gaseous P(iPr)Cl2, name: dichloro(isopropyl)phosphine / PBE0-D3(BJ)//ωB97X-D3(BJ) (remark: not checked against measurements) / adiabatic ionization energy 8.59 eV / adiabatic electron affinity 1.00 eV / anion vertical detachment energy 3.11 eV
GaMe2(OiPr) adsorbed on α-cristobalite SiO2(101) with 4.9 single silanols per nm², adsorbed as the whole molecule, 0.61 per square nanometre / r²SCAN+rVV10 / net Bader charge on the adsorbate 0.06 e / vacuum level shift on adsorption -0.38 eV
otherwise H-covered Si(001)-(2×1) with SB steps (nonrebonded), reaction Cl* + H* → HCl(g) (recombinative desorption) at two neighbouring atoms of a step's edge (Ge-Cl and Ge-H), surface cell area 4.73 nm² / HSE06-D3(BJ)//r²SCAN+rVV10 with a ωB97M-V cluster correction (remark: not checked against measurements; a state with two lone dangling bonds may have a lower, spin-polarized form) / reaction energy (to the adsorbed products, before desorption) 2.15 eV
Pca2_1 HfO₂ (010) slab in vacuum (8 cation layers), polar c axis, coverage of 2 H₂O per 26 Å² on each face / HSE06 on r²SCAN+rVV10 geometries (remark: not checked against measurements) / energy relative to the bulk monoclinic (P21/c) phase and free H2O at 0 K 57.6 meV per cation / energy of the crystal that it was cut from relative to the bulk monoclinic (P21/c) phase 72.4 meV per cation